- Li2BF5 (001) [I4_1/amd, tetragonal]: DFT (r2SCAN) ionization energy 8.04 eV
- La3CuGeSe7 [P63], (10-10) surface: DFT (r2SCAN) ionization energy 5.43 eV
- RbBSe3 (110) [P2_1/c, monoclinic]: DFT (r2SCAN) ionization energy 4.14 eV
- ordered AgTa0.5Nb0.5O3 (110) [P4/mmm, tetragonal]: DFT (r2SCAN) ionization energy 6.46 eV
- InPS4 (100) [I-4, tetragonal]: r2SCAN+rVV10 ionization energy 6.61 eV
- Ga24Ge5SiO48 (101) [P2/m, monoclinic]: DFT (r2SCAN) ionization energy 8.19 eV
- InCu16La7O32 (100) [C2, monoclinic]: DFT (r2SCAN) ionization energy 4.59 eV
- PbTiO4 [P2/c], (010) surface: DFT (r2SCAN) ionization energy 7.26 eV
- MoMg3N4 (010) [Pmn2_1, orthorhombic]: r2SCAN+rVV10 ionization energy 4.80 eV
- TiLu2O5 (110) [Cmcm, orthorhombic]: DFT (r2SCAN) ionization energy 5.80 eV
- MnFeO4B (12-1) [Pnma, orthorhombic]: r2SCAN+U ionization energy 5.10 eV
- MnBa2O3 (10-1) [C2/c, monoclinic]: DFT (r2SCAN) ionization energy 2.41 eV
- Mg2GeN2 (001) [P4_2/mbc, tetragonal]: DFT (r2SCAN) ionization energy 4.02 eV
- Sr5Ta4O15 [P-3m1], (0001) surface: DFT (r2SCAN) ionization energy 5.27 eV
- YSiSe3 (011) [P2_1/c, monoclinic]: r2SCAN+rVV10 ionization energy 5.81 eV
- BaLi2Sb2 (112) [I4/mmm, tetragonal]: r2SCAN+rVV10 ionization energy 3.91 eV
- BeCr2O4 [Pnma], (121) surface: r2SCAN+U ionization energy 5.63 eV
- corundum-type Ta2Mg4O9 (0001) [P-3c1, trigonal]: DFT (r2SCAN) ionization energy 5.66 eV
- As2TeSe2 [P21/c], (010) surface: DFT (r2SCAN) ionization energy 5.43 eV
- BaTm2Te4 [Pnma], (100) surface: r2SCAN+rVV10 (remark: 4f levels left out) ionization energy 4.45 eV
- lithium calcium aluminum fluoride (LiCAF), (10-10) slab: DFT (r2SCAN) ionization energy 8.90 eV
- RbGeIO6 (0001) [P312, trigonal]: DFT (r2SCAN) ionization energy 5.14 eV
- grattarolaite (Fe3O7P), (11-20) slab: DFT (r2SCAN) ionization energy 6.98 eV
- NbMgBr6 (0001) [P-31c, trigonal]: r2SCAN+rVV10 ionization energy 5.79 eV
- Cd3BeS4 [I-42m], (102) surface: DFT (r2SCAN) ionization energy 6.38 eV
- Li2BaGeTe4 [I-42m], (100) surface: DFT (r2SCAN) ionization energy 5.73 eV
- SrZnOSe [P63mc], (10-10) surface: DFT (r2SCAN) ionization energy 5.08 eV
- Be2CaP2 (10-11) [P-3m1, trigonal]: DFT (r2SCAN) ionization energy 3.89 eV
- ordered In0.5Ga0.5As0.5P0.5 (11-20) [R3m, rhombohedral]: DFT (r2SCAN) ionization energy 5.13 eV
- Ge5Te6 (010) [C2/m, monoclinic]: DFT (r2SCAN) ionization energy 4.62 eV
- CaGe(BO3)2 [R-3], (10-14) surface: DFT (r2SCAN) ionization energy 6.93 eV
- CaGe2O5 (110) [P-1, triclinic]: DFT (r2SCAN) ionization energy 6.89 eV